Calculated properties

MgNiIn<sub>2</sub> in Cmcm; r²SCAN; reflectance trough wavelength 630 nm; dip reflectance 54 %
L12 ThRh<sub>3</sub>; r²SCAN; reflectance trough wavelength 460 nm; dip reflectance 13 %
LaSbO in C2/m; r²SCAN; reflectance trough wavelength 600 nm; dip reflectance 27 %
Sr<sub>2</sub>CoGaN in P4/mmm; r²SCAN; reflectance trough wavelength 610 nm; dip reflectance 35 %
Y4AgGa12 in Im-3m; r²SCAN; reflectance trough wavelength 580 nm; dip reflectance 64 %
Ti<sub>3</sub>Rh<sub>2</sub>Cu in Cmmm; r²SCAN; reflectance trough wavelength 510 nm; dip reflectance 38 %
Sr<sub>2</sub>RhZn<sub>2</sub> in C2/m; r²SCAN; reflectance trough wavelength 700 nm; dip reflectance 52 %
CaLa<sub>5</sub>Au<sub>6</sub> in Immm; r²SCAN; reflectance trough wavelength 720 nm; dip reflectance 58 %
TiVAl6 in P4/mmm; r²SCAN; reflectance trough wavelength 450 nm; dip reflectance 47 %
Mg<sub>4</sub>Pd<sub>2</sub>Ag in R-3m; r²SCAN; reflectance trough wavelength 430 nm; dip reflectance 53 %
SrNiSb in P6<sub>3</sub>/mmc; r2SCAN+rVV10; reflectance trough wavelength 400 nm; dip reflectance 19 %
La<sub>2</sub>Sc<sub>4</sub>Sn<sub>3</sub>O<sub>2</sub> in I4/mmm; r²SCAN; reflectance trough wavelength 460 nm; dip reflectance 37 %
ScCrNi4 in F-43m; r²SCAN; reflectance trough wavelength 400 nm; dip reflectance 44 %
Y<sub>4</sub>RuIr<sub>3</sub> in P4/mmm; r²SCAN; reflectance trough wavelength 460 nm; dip reflectance 34 %
K<sub>8</sub>PbTe<sub>6</sub> in I-42m; r2SCAN+rVV10; reflectance trough wavelength 510 nm; dip reflectance 13 %
Sr<sub>2</sub>Cu<sub>3</sub>AuSb<sub>4</sub> in P-4m2; r²SCAN; reflectance trough wavelength 680 nm; dip reflectance 35 %